Computed values

1. Sn3Ge2CPb2 in R3m: HSE06 formation energy from the elements 0.54 eV atom⁻¹
2. cubic CsNa2As (cesium sodium arsenide) in Fm-3m: r2SCAN hole effective mass (harmonic mean over directions) 0.307 m0
3. LuSbI6 in C2, +2% biaxial strain in the (001) plane: rVV10 lowest zone-center optical phonon frequency (negative if imaginary) 31.87 cm^-1
4. GaAl3SbAs3 in R3m: PBEsol calculated band gap E_g 0.47 eV
5. triclinic ScIn2AuO6 (scandium indium gold oxide) in P-1: HSE06 (remark: doubtful: it includes the strain energy of another functional's geometry) energy of mixing ΔE_mix (reference states: Sc3AuO6 and In3AuO6, both in space group P-1) 23.30 meV/atom
6. Zr2AgCd in P4/mmm: PBEsol electronic DOS in a window of about ±0.2 eV centered on the Fermi energy 0.940 states/eV per atom, Fermi-surface average of v_F 4.207 10⁵ m/s, Hill shear modulus 36.39 GPa, Hill Young's modulus E_H 98.02 GPa, second-order elastic constant C11 122.5 GPa, second-order elastic constant C12 94.19 GPa
7. trigonal HgGeS in P3m1: BEEF-vdW lowest zone-center optical phonon frequency (negative if imaginary) 19.14 cm^-1
8. hexagonal Mg5ZnO6 (magnesium zinc oxide) in P-6m2: PET-OMat-S (machine-learned potential) mean atomic volume 11.5 A^3/atom
9. tetragonal intermetallic Rh2Co4AlGa5 in I4/mmm: r2SCAN+rVV10 formation energy from the elements -0.44 eV atom⁻¹
10. tetragonal intermetallic HfCu5Al in P4/mmm: HSE06 calculated band gap E_g 0.00 eV
11. orthorhombic intermetallic La3In2 in Immm: WC electronic DOS in a window of about ±0.4 eV centered on the Fermi energy 1.071 states/eV per atom
12. orthorhombic intermetallic ScZnGaAl in Pmmm: MACE-MPA-0 (machine-learned potential) mean atomic volume 16.9 A^3/atom
13. HfVNi2Ge4 in P4mm: r2SCAN density 8.966 g/cm³, mean nearest-neighbour (NN) spacing 2.512 Å, unit-cell parameter a 3.686 Å, c lattice constant 8.690 Å, average distance from the V site to its 12 nearest neighbors 2.748 Å
14. CuBC4N4 in P-43m, -4.5% uniaxial strain along [001]: PBEsol low-frequency dielectric constant 3.4
15. AlBAs2 in P-4m2, +1.5% biaxial strain in the (001) plane, other dimensions held: PET-MAD-S 1.6 (machine-learned potential) lowest zone-center optical phonon frequency (negative if imaginary) 93.37 cm^-1
16. AuCuGa2O4 in P-6m2: r2SCAN lowest zone-center optical phonon frequency (negative if imaginary) 50.37 cm^-1, κ_l,avg (300 K) 20.08 W m-1 K-1, lattice thermal conductivity perpendicular to the c axis at 300 K 19.06 W m-1 K-1, c-axis lattice thermal conductivity at 300 K 22.12 W m-1 K-1, lattice thermal conductivity (κ_xx + κ_yy + κ_zz)/3 at 300 K with one isotope per element 20.34 W m-1 K-1
17. trigonal MgTlO6I in P312: LDA lowest zone-center optical phonon frequency (negative if imaginary) 94.81 cm^-1
18. tetragonal BeZnTe2 (beryllium zinc telluride) in I-42d: PET-MAD-S 1.6 (machine-learned potential) mean atomic volume 25.5 A^3/atom
19. tetragonal intermetallic WNi3Zn2 in P4/mmm: AM05 mean atomic volume 11.9 A^3/atom
20. rhombohedral InGaAl3N5 (indium gallium aluminum nitride) in R3m: r2SCAN+rVV10 hole effective mass (harmonic mean over directions) 0.705 m0
21. LaAuOS in Cmme: vdW-DF2 mean atomic volume 21.3 A^3/atom
22. RbNa2P in Pmmn, on the lattice of CsNa2P: r2SCAN0 calculated smallest direct gap 1.517 eV
23. Be3MgSeTe3 in R3m, -2.4% uniaxial strain along [0001]: PBEsol lowest zone-center optical phonon frequency (negative if imaginary) 32.57 cm^-1
24. rhombohedral intermetallic MnCo4Ga3 in R-3m: HSE06 (remark: doubtful) formation energy from the elements -0.21 eV atom⁻¹